DFT results

At the r²SCAN level, the yttrium copper molybdenum oxide YCuMo$_{2}$O$_{8}$ (space group No. 1) shows a bulk elastic modulus of 92 GPa. At the HSE06 level, the silver copper fluoride Ag$_{6}$Cu$_{3}$F$_{14}$ (space group No. 143) shows a calculated spin-resolved band gap (one channel) of 3.76 eV. According to r²SCAN, the thallium manganese vanadium selenide Tl$_{3}$Mn$_{2}$VSe$_{6}$ (space group No. 12) has a nearest-neighbour V–Se distance of 2.60 Å, a nearest-neighbour Mn–Se distance of 2.62 Å and a nearest-neighbour Tl–Se distance of 3.20 Å. According to r2SCAN+rVV10, the barium strontium gallium oxide BaSr$_{2}$GaO (space group No. 123) has an average net Bader charge per Ba atom of 1.10 e, an average net Bader charge per Sr atom of 1.29 e, an average net Bader charge per Ga atom of -2.14 e and an average net Bader charge per O atom of -1.54 e.